Within BEEF-vdW, LaBa₃ (space group Pm-3m, #221) (remark: doubtful) is found to have a density of states within about 0.2 eV of the Fermi level of 2.004 states/eV per atom.
MnBaAs (space group P4/nmm, #129) was studied in HSE06+D3(BJ) (remark: doubtful: it relaxed to a cell whose proportions differ from the given one's by over 8%), where its density of states within about 0.2 eV of the Fermi level equals 0.145 states/eV per atom, its spin polarisation near the Fermi level equals -83.37 % and its largest spin moment on one atom equals 4.350 μB.
InZn₂N (space group P6₃/mmc, #194) was studied in WC, where its density of states within about 0.2 eV of the Fermi level equals 0.373 states/eV per atom.
Within AM05, Al₂NbTi₂ (space group Amm2, #38) (lattice parameters set to Ti₂VAl₂ values) is found to have a density of states within about 0.2 eV of the Fermi level of 0.861 states/eV per atom.
Within DFT (r2SCAN), ZnRhIrSi (space group F-43m, #216) is found to have a density of states within about 0.2 eV of the Fermi level of 0.435 states/eV per atom, a mean Fermi velocity of 4.050 10⁵ m/s, a Drude plasma energy (mean over directions) of 5.147 eV and a resistivity times mean free path, ρλ (mean over directions) of 14.05 10⁻¹⁶ Ω m².
BaMnSi (space group P4/nmm) was studied in HSEsol, where its density of states within about 0.2 eV of the Fermi level equals 0.424 states/eV per atom, its spin polarisation near the Fermi level equals 7.01 % and its largest spin moment on one atom equals 4.162 μB.
Within DFT (PBEsol), GaRuZr (space group P-62m, #189) is found to have a density of states within about 0.2 eV of the Fermi level of 0.302 states/eV per atom, a shear modulus (Hill average) of 95.03 GPa, a Young's modulus (Hill average) of 243.2 GPa, an elastic constant C11 of 308.4 GPa, an elastic constant C12 of 125.5 GPa and an elastic constant C13 of 137.9 GPa.
LaPtIrGe2 (space group I-4m2) was studied in BLYP (remark: doubtful: it relaxed to a cell whose proportions differ from the given one's by over 8%), where its density of states within about 0.2 eV of the Fermi level equals 0.974 states/eV per atom.
Within DFT (PBEsol), Hf₃ZrCN₃ (space group Amm2, #38) is found to have a density of states within about 0.2 eV of the Fermi level of 0.261 states/eV per atom, a shear modulus (Hill average) of 177.5 GPa, a Young's modulus (Hill average) of 437.0 GPa, a Poisson's ratio (Hill average) of 0.231, a longitudinal speed of sound in a polycrystal of 6.490 km/s and a transverse speed of sound in a polycrystal of 3.838 km/s.
Zr₄O (space group Pm-3m, #221) was studied in rev-vdW-DF2, where its density of states within about 0.2 eV of the Fermi level equals 0.749 states/eV per atom.
Within DFT (PBEsol), AlRu₄Mo₃ (space group Cmmm, #65) (lattice parameters set to Ta₃Ru₄Al values) is found to have a density of states within about 0.2 eV of the Fermi level of 1.032 states/eV per atom.
RbMoSeO6 (space group P312) (+1% uniaxial strain along [11-20]) was studied in DFT (PBEsol), where its density of states within about 0.2 eV of the Fermi level equals 0.195 states/eV per atom, its energy relative to the unstrained cell equals 0.014 meV/atom and its uniaxial stress, positive in tension equals 1.018 GPa.
Within hybrid DFT (HSE06), L12 Ir₃Zr is found to have a density of states within about 0.2 eV of the Fermi level of 0.477 states/eV per atom and a mean Fermi velocity of 6.412 10⁵ m/s.
Within DFT (r2SCAN), Ga₂ZnMgSr (space group I-4m2, #119) is found to have a density of states within about 0.2 eV of the Fermi level of 0.395 states/eV per atom.
Within AM05, ZnCuNi₂ (space group C2/m, #12) (lattice parameters set to Ir₂CuZn values) is found to have a density of states within about 0.2 eV of the Fermi level of 0.884 states/eV per atom, a mean Fermi velocity of 3.369 10⁵ m/s and a largest spin moment on one atom of 0.000 μB.
Within AM05, ReIn (space group P6/mmm) is found to have a density of states within about 0.2 eV of the Fermi level of 0.381 states/eV per atom.
Ta2SiC (space group P63/mmc) (on the lattice of Ta2GaC) was studied in hybrid DFT (HSE06), where its density of states within about 0.2 eV of the Fermi level equals 0.422 states/eV per atom.
Within DFT (PBEsol), ZnLuIn (space group P-62m, #189) (lattice parameters set to MgLuZn values) is found to have a density of states within about 0.2 eV of the Fermi level of 0.560 states/eV per atom.
Within DFT-LDA, AlSc₃O (space group P6₃/mmc, #194) is found to have a density of states within about 0.2 eV of the Fermi level of 1.012 states/eV per atom.
Within DFT (r2SCAN), Zr₄C₅ (space group I4/m, #87) is found to have a density of states within about 0.2 eV of the Fermi level of 0.428 states/eV per atom.
CuAuSrGe₂ (space group I-4m2, #119) (+2.25% biaxial strain parallel to (001)) was studied in hybrid DFT (HSE06), where its density of states within about 0.2 eV of the Fermi level equals 0.282 states/eV per atom, its energy relative to the unstrained cell equals 7.515 meV/atom and its mean in-plane stress, positive in tension equals 2.569 GPa.
Zn₂YGe (space group P4/mmm, #123) ((001) biaxial strain, ε_∥ = +2.4%, ε_⊥ = 0) was studied in WC, where its density of states within about 0.2 eV of the Fermi level equals 0.321 states/eV per atom and its mean Fermi velocity equals 8.523 10⁵ m/s.
Within LDA (VWN)+SOC, ordered W₀.₅Mo₀.₅Pt (space group I4/mmm, #139) is found to have a density of states within about 0.2 eV of the Fermi level of 0.754 states/eV per atom and a mean Fermi velocity of 3.681 10⁵ m/s.
ScO (space group P6₃/mmc, #194) was studied in optB86b-vdW, where its density of states within about 0.2 eV of the Fermi level equals 0.331 states/eV per atom.
IrO₂ (space group P4₂/mnm, #136) ([100]–[001] shear strain: +2.25%) was studied in r²SCAN+D3(BJ)-ATM, where its density of states within about 0.2 eV of the Fermi level equals 0.477 states/eV per atom, its energy relative to the unstrained cell equals 1.946 meV/atom and its shear stress equals 2.619 GPa.
Within optB88-vdW, TiPdAl (space group P63/mmc) is found to have a density of states within about 0.2 eV of the Fermi level of 0.719 states/eV per atom.
Within AM05, Zn₂HfSi (space group P4/mmm, #123) is found to have a density of states within about 0.2 eV of the Fermi level of 0.309 states/eV per atom and a mean Fermi velocity of 7.510 10⁵ m/s.
CaPdGe (space group P63/mmc) was studied in GAM (remark: doubtful: it relaxed to a cell whose proportions differ from the given one's by over 8%), where its density of states within about 0.2 eV of the Fermi level equals 0.519 states/eV per atom.
Within rVV10, WZrGeS₆ (space group P3m1, #156) is found to have a density of states within about 0.2 eV of the Fermi level of 0.240 states/eV per atom, a shear modulus (Hill average) of 27.16 GPa, a Young's modulus (Hill average) of 67.44 GPa, an elastic constant C11 of 140.0 GPa, an elastic constant C12 of 35.56 GPa and an elastic constant C13 of 13.67 GPa.
VTi₃CN₃ (space group Pmm2, #25) was studied in DFT (PBEsol), where its density of states within about 0.2 eV of the Fermi level equals 0.427 states/eV per atom, its shear modulus (Hill average) equals 205.8 GPa, its Young's modulus (Hill average) equals 503.0 GPa, its Poisson's ratio (Hill average) equals 0.222, its longitudinal speed of sound in a polycrystal equals 10.13 km/s and its transverse speed of sound in a polycrystal equals 6.055 km/s.
Ni₂Te (space group Cmcm, #63) was studied in rMS-RPBEl, where its density of states within about 0.2 eV of the Fermi level equals 1.071 states/eV per atom.
Within DFT (r2SCAN), MgCuO2 (space group Cmme) is found to have a density of states within about 0.2 eV of the Fermi level of 0.253 states/eV per atom.